InSn11Ge12Si8 [Cm] by r2SCAN meta-GGA -> lattice constant a 14.57 Å, lattice constant b 8.345 Å, lattice constant c 14.74 Å
LaVO4 [P21/c], Ta substituting for V, 1 in 4 by HSE06 hybrid DFT -> lattice constant a 6.798 Å, lattice constant b 7.324 Å, lattice constant c 8.267 Å, mean distance from the doped site to its 4 nearest neighbours 1.856 Å, change in volume per atom 1.875 %
Ge₃Sn [R3m] by r2SCAN meta-GGA -> lattice constant a 4.181 Å, lattice constant c 41.00 Å
TiCu2 [Fd-3m], Pd substituting for Cu, 1 in 16 by r2SCAN meta-GGA -> lattice constant a 6.893 Å, mean distance from the doped site to its 6 nearest neighbours 2.505 Å, change in volume per atom 1.161 %